Calculated properties

orthorhombic BrInPo [Pmmn]
functional: HSE06 with spin-orbit coupling
HSE06+SOC band gap: 0.17 eV
E_inv (HSE06, negative for inverted bands): 0.41 eV

tetragonal Ba2OPb2Sc2 [I4/mmm]
functional: HSE06 with spin-orbit coupling
HSE06+SOC band gap: 0.00 eV

La2Sc2Pb2C [I4/mmm]
functional: HSE06 with spin-orbit coupling
HSE06+SOC band gap: 0.00 eV
E_inv (HSE06, negative for inverted bands): -0.62 eV

joséite-A (Bi4S2Te)
functional: HSE06 with spin-orbit coupling
HSE06+SOC band gap: 0.00 eV

cubic AlNbNi [F-43m]
functional: HSE06 with spin-orbit coupling
HSE06+SOC band gap: 0.00 eV
E_inv (HSE06, negative for inverted bands): -0.01 eV

NaCl-type SeSn
functional: HSE06 with spin-orbit coupling
HSE06+SOC band gap: 0.20 eV
E_inv (HSE06, negative for inverted bands): -0.55 eV

trigonal PoSb2Te2 [P-3m1]
functional: HSE06 with spin-orbit coupling
HSE06+SOC band gap: 0.11 eV
E_inv (HSE06, negative for inverted bands): -0.11 eV
topological gap (HSE06): 0.11 eV

tetragonal AuKPo [I-4m2]
functional: HSE06 with spin-orbit coupling
HSE06+SOC band gap: 0.00 eV
E_inv (HSE06, negative for inverted bands): -0.21 eV
topological gap (HSE06): 0.00 eV

tetragonal As2OYb4 [I4/mmm]
functional: HSE06 with spin-orbit coupling
HSE06+SOC band gap: 0.00 eV
topological gap (HSE06): 0.00 eV

cubic AuNSr [F-43m]
functional: HSE06 with spin-orbit coupling
HSE06+SOC band gap: 0.24 eV
E_inv (HSE06, negative for inverted bands): -1.98 eV
topological gap (HSE06): 0.24 eV

orthorhombic AgBiCa [Pnnm]
functional: HSE06 with spin-orbit coupling
HSE06+SOC band gap: 0.00 eV
topological gap (HSE06): 0.00 eV

tetragonal CGe2Sc3Y [I4mm]
functional: HSE06 with spin-orbit coupling
HSE06+SOC band gap: 0.00 eV
E_inv (HSE06, negative for inverted bands): -0.52 eV

Bi4SnTe4 [P-3m1]
functional: HSE06 with spin-orbit coupling
HSE06+SOC band gap: 0.11 eV
topological gap (HSE06): 0.00 eV

chalcopyrite AuInTe2
functional: HSE06 with spin-orbit coupling
HSE06+SOC band gap: 0.00 eV
E_inv (HSE06, negative for inverted bands): -0.19 eV
topological gap (HSE06): 0.00 eV

NaBi2H2I [P-3m1]
functional: HSE06 with spin-orbit coupling
HSE06+SOC band gap: 0.45 eV

orthorhombic MgSnSr [Pnma]
functional: HSE06 with spin-orbit coupling
HSE06+SOC band gap: 0.00 eV
E_inv (HSE06, negative for inverted bands): 1.22 eV
topological gap (HSE06): 0.00 eV

cubic Laves phase Au2Pb
functional: HSE06 with spin-orbit coupling
HSE06+SOC band gap: 0.00 eV
E_inv (HSE06, negative for inverted bands): -2.26 eV

tetragonal BaCaGe [P4/nmm]
functional: HSE06 with spin-orbit coupling
HSE06+SOC band gap: 0.36 eV
E_inv (HSE06, negative for inverted bands): 0.36 eV

BiTeI [P-3m1]
functional: HSE06 with spin-orbit coupling
HSE06+SOC band gap: 0.00 eV
E_inv (HSE06, negative for inverted bands): -0.01 eV

monoclinic S6SbTa2Tc [C2/m]
functional: HSE06 with spin-orbit coupling
HSE06+SOC band gap: 0.43 eV
topological gap (HSE06): 0.43 eV

tetragonal Ca2Sb [I4/mmm]
functional: HSE06 with spin-orbit coupling
HSE06+SOC band gap: 0.43 eV
E_inv (HSE06, negative for inverted bands): 0.60 eV
topological gap (HSE06): 0.00 eV

rucklidgeite (Bi2PbTe4) [R-3m]
functional: HSE06 with spin-orbit coupling
HSE06+SOC band gap: 0.17 eV
E_inv (HSE06, negative for inverted bands): -0.47 eV
topological gap (HSE06): 0.00 eV

BiPoI [P-3m1]
functional: HSE06 with spin-orbit coupling
HSE06+SOC band gap: 0.00 eV
E_inv (HSE06, negative for inverted bands): -0.25 eV
topological gap (HSE06): 0.00 eV

orthorhombic AuPoTl [Pmma]
functional: HSE06 with spin-orbit coupling
HSE06+SOC band gap: 0.00 eV
E_inv (HSE06, negative for inverted bands): 0.75 eV
topological gap (HSE06): 0.00 eV

orthorhombic GeHfPt [Pnma]
functional: HSE06 with spin-orbit coupling
HSE06+SOC band gap: 0.00 eV
E_inv (HSE06, negative for inverted bands): -2.42 eV
topological gap (HSE06): 0.00 eV

mitrofanovite Pt3Te4
functional: HSE06 with spin-orbit coupling
HSE06+SOC band gap: 0.00 eV
topological gap (HSE06): 0.00 eV

hexagonal BiCsHg [P63/mmc]
functional: HSE06 with spin-orbit coupling
HSE06+SOC band gap: 0.90 eV
topological gap (HSE06): 0.90 eV

AlBiPo [R-3m]
functional: HSE06 with spin-orbit coupling
HSE06+SOC band gap: 0.00 eV
topological gap (HSE06): 0.00 eV

tetragonal PbS3Sn2 [I4/mmm]
functional: HSE06 with spin-orbit coupling
HSE06+SOC band gap: 0.19 eV
E_inv (HSE06, negative for inverted bands): -0.30 eV

tetragonal CuSe2Tl [I-42d]
functional: HSE06 with spin-orbit coupling
HSE06+SOC band gap: 0.00 eV
topological gap (HSE06): 0.00 eV

tetragonal HgNa2SnTe4 [I-42m]
functional: HSE06 with spin-orbit coupling
HSE06+SOC band gap: 0.57 eV
E_inv (HSE06, negative for inverted bands): 0.86 eV
topological gap (HSE06): 0.00 eV

TlAuS2 [I-42d]
functional: HSE06 with spin-orbit coupling
HSE06+SOC band gap: 0.12 eV
E_inv (HSE06, negative for inverted bands): -1.01 eV
topological gap (HSE06): 0.12 eV